Computed values

[r2SCAN+rVV10] Ti3Al2N2 (0001) surface (R-3m): surface energy per unit area = 1.25 J/m²
[PBE-D3(BJ)] ATO-type SiO2 at 335 K and 8 bar: framework energy above the quartz analogue = 8.5 kJ/mol per T
[r2SCAN+rVV10] Pb2HgO2I2 (C2/m): cell volume per atom = 25.6 Å3/atom
[r2SCAN meta-GGA] YRhSi (Pnma): cell volume per atom = 18.0 Å3/atom
[r2SCAN+rVV10] TmCuTe2 (P3m1): cell volume per atom = 27.0 Å3/atom
[r2SCAN meta-GGA] Ni2IrZn2 (C2/m), (112) surface: r2SCAN E_ads(CH4, molecular) = -0.06 eV
[r2SCAN+rVV10] B2 ScPt (110) surface (Pm-3m): vacuum work function = 3.74 eV
[r2SCAN+rVV10] CsCu2ScBr6 (P1): mass per unit volume = 4.49 g/cm³, cohesion energy = 3.55 eV per atom